- hydroxyl-terminated hexagonal La$_{2}$O$_{3}$(0001) with a surface OH density of 10.0 nm⁻², N atom (bonded to 2 C, and to La of the surface) of intact adsorbed pyridine, coverage 0.83 per nm²: PBEsol ΔSCF on r2SCAN+rVV10 geometries (remark: its lab check passed, but had no case like this; one of several forms of this termination; the surface is metastable, as it has a lower form; a little less sure, as it converged slowly) binding energy E$_{b}$ of the nitrogen 1s level with respect to the vacuum level of the surface without adsorbates (calibrated to one measured line) 403.78 eV
- amorphous multicomponent oxide with In, Ga and Zn cations in a mole ratio of 3:1:1, In atom (with a share of the trapped electrons; neighbours O at 2.13, 2.20 and 2.30 Å; nearest metal In at 2.93 Å; 3.19 Å from the defect) at interstitial H (charge -1; as a hydroxyl; nearest metals Ga at 2.6 Å, Ga at 2.7 Å, In at 2.7 Å, In at 2.8 Å and In at 3.2 Å): r2SCAN (remark: a learned potential made the glass; metals trap two of the electrons, and in HSE06 such forms are almost never as stable as charge +1) increase in s-electron count within the atomic sphere relative to the same atom without the defect 0.20
- hydroxylated ($\bar{1}$11) facet of m-HfO$_{2}$ bearing 2.3 terminal and 2.3 bridging OH groups plus 2.3 adsorbed H$_{2}$O per nm², surface Hf atom (bonded to 6 O, and to Cl of the adsorbate; 2.0 Å below the adsorbate-free surface's top heavy atom) beside intact adsorbed HfCl4, coverage 0.76 per nm²: PBEsol ΔSCF on r2SCAN+rVV10 geometries (remark: its lab check passed, but had no case like this; a bond of the surface opens; less sure for a transition metal in a compound) ΔE$_{B}$(Hf 4f7/2) relative to the substrate line 0.31 eV
- V_O with 2 added H near the a-HfO$_{2}$/a-SiO$_{2}$ interface, 2.0 Å into the amorphous HfO2 from interface 1: HSE06 (remark: one site in one model) integrated spin density in charge state +2 0.00 Bohr magnetons
- gas-phase ion-pair formation e⁻ + Al(CH2SiMe3)Cl2 → AlCl2⁻ + CH2SiMe3⁺ (rearranged) + e⁻: CCSD(T)//ωB97X-D3(BJ) (remark: not checked against measurements) reaction threshold energy from thermochemistry at 0 K 7.84 eV
- amorphous multicomponent oxide with In, Ga and Zn cations in a mole ratio of 1:2:1, Ga atom (bonded to 4 O at 1.82 to 1.87 Å), defect-free, quenched sample 5: r2SCAN with semicore states (remark: such values missed their lab check; a learned potential made the glass) C_Q (e²qQ/h) of ⁷¹Ga 18.4 MHz
- single Ca atom on S-deficient freestanding monolayer 1T-HfS$_{2}$, one S atom removed from the top surface: r2SCAN+rVV10 (remark: not checked against measurements; assumes that the spin changes freely) through-sheet diffusion barrier from above, starting at the landing site 3.15 eV, through-sheet diffusion barrier from below, starting at the landing site 2.81 eV
- the aqueous cleavage of the Zr-O bond of Zr(OH)3-OZr(OH)3 (a cluster model of ZrO2) by oxalic acid, 3 further explicit waters, etchant at 1 mol/L, a path on which the metal first binds the new group: r2SCAN-D4/SMD//B3LYP-D4 (remark: this method missed its lab check; in ωB97M-V/SMD it lies below a neighboring minimum, so is no barrier from that side; includes the metal's uptake of water; the metal may hold too few waters; forms with a further bridge, which can be much lower, were left out) Gibbs energy of activation Δ‡G for TS1 measured from the isolated reactants (formation of the Zr-O bond, 25 °C) -91.1 kJ/mol
- vacant O site near the boundary between a nitrided SiO$_{2}$ film and the polar faces of the 4H polytype of SiC, 0.4 Å into the amorphous SiO2 from interface 1, the Si face, (0001), of 4H-SiC against nitrided SiO2, total charge 0, reaction: Si-Si + NH3 → Si-NH2 + H-Si: RPBE (remark: one path at one site in one model; an end point may not be fully relaxed; may include a change elsewhere in the stack; not checked against measurements) TS energy referenced to the separated reactants, neutral site and gas-phase NH$_{3}$ 1.44 eV, energy change from the isolated neutral site and gaseous NH$_{3}$ to the final state 0.35 eV
- the gas-phase dissociation NbCl5(NHMe2) → NbCl4(NHMe2) + Cl: r2SCAN-D4//ωB97X-D3(BJ) (remark: not checked against measurements) bond strength (BDE, 0 K) 3.13 eV
- amorphous InGaZnO$_{4}$ quenched at 3 K/ps, In atom (with a share of the trapped electrons; neighbours O at 2.24, 2.29 and 2.39 Å; nearest metal Zn at 3.03 Å; 4.14 Å from the defect) at interstitial H (charge -1; as a hydroxyl; nearest metals Ga at 2.4 Å, Ga at 2.4 Å, Zn at 2.6 Å, Ga at 3.2 Å and Ga at 3.3 Å): HSE06 ΔSCF on r2SCAN geometries (remark: not checked against measurements; a learned potential made the glass; it may ionize in a larger cell; metals trap two of the electrons, and in HSE06 such forms are almost never as stable as charge +1; without the cell's charged background, about 0.2 eV higher per unit of positive charge) In 3d core-level shift (CLS) from the mean In binding energy in the pristine film -0.98 eV
- α-cristobalite SiO$_{2}$(101) surface with 4.9 single silanol groups per nm², band of the antisymmetric N-C stretch of CH3 bonded to N (mixed with the rock of CH3 bonded to N; one mode per cell) at the reacting site before the step O-Hf(C5H5)(NMe2)(OH)* + H2O → O-Hf(C5H5)(OH)2* + HNMe2 (earlier: HfCp(NMe2)3 binds at O-H and loses NMe2 as HNMe2, then H2O replaces the grafted group's NMe2 with OH, releasing HNMe2), 1.6 nm² cell: rev-vdW-DF2 (remark: such values missed their lab check in r2SCAN+rVV10) harmonic frequency ω 1118 cm⁻¹